Simulation summary

Task: estimate the r²SCAN+U result for Ba2Cu2RuO6 [Cm].
Answer: nearest neighbours (Cu–O) 1.85 Å, nearest neighbours (Ru–O) 1.91 Å and nearest neighbours (Ba–O) 2.66 Å

Q: What does r2SCAN meta-GGA give for V3Cu2 [I4/mmm]?
A: The electrons per atom (filled shells, V 3d) is 4.0, the band centre from the Fermi level (filled shells, V 3d) is -1.79 eV, the electrons per atom (filled shells, Cu 3d) is 9.7 and the band centre from the Fermi level (filled shells, Cu 3d) is -3.49 eV.

Task: estimate the r²SCAN+U result for K3MnF6 [P2_1/c, no. 14].
Answer: site moments (Mn) 3.30 μB

Q: What does r2SCAN meta-GGA give for Sc6Ni2N [P2_1/c, no. 14]?
A: The field gradient Vzz (Ni) is 4.00 ×10²¹ V/m², the field gradient's asymmetry (Ni) is 0.57, the quadrupole coupling size (Ni) is 15.7 MHz, the highest NQR line (Ni) is 8.25 MHz, the field gradient Vzz (N) is -0.24 ×10²¹ V/m² and the field gradient's asymmetry (N) is 0.54.